Computed values

formula; symmetry; method; energy width ΔE of the transparent range above the lowest plasmon resonance [eV]; bandwidth of hyperbolic dispersion [eV]; CIELAB chroma C*_ab; L* value; color coordinate a*; b* color value (+ yellow, − blue)
hexagonal Ti2Be3N4; #187; r2SCAN+rVV10; 0.03; 0.37; 20; 58; 19; 5
KLi2Ni2N2; Cmmm; r2SCAN+rVV10; 0.69; 3.42; 2; 70; 0.00; -2
SrAu2; P6/mmm; r2SCAN+rVV10; 0.00; 0.00; 11; 75; -8; 8
hexagonal Pd3CaSr2P3; #189; DFT-r2SCAN; 0.00; 0.58; 3; 72; -1; 3
trigonal IrAg2Br6; #162; DFT-r2SCAN; 0.00; 0.00; 4; 46; -4; 0.00
monoclinic ScCa2O3; #12; DFT-r2SCAN; 3.27; 0.00; 83; 67; 20; 81
tetragonal In2CaNaSe4; #119; r2SCAN+rVV10; 0.38; 0.28; 7; 59; -2; -7
tetragonal Sn2Li; #123; DFT-r2SCAN; 0.00; 0.12; 1; 94; 1; 0.00
hexagonal ThN6; #176; DFT-r2SCAN; 0.27; 0.00; 20; 72; -7; 19
tetragonal Al3Ga2Pt3Si; #119; DFT-r2SCAN; 0.00; 0.00; 45; 91; -9; 44
rhombohedral Sc2PCl2; #166; r2SCAN+rVV10; 0.15; 1.17; 16; 58; -12; 10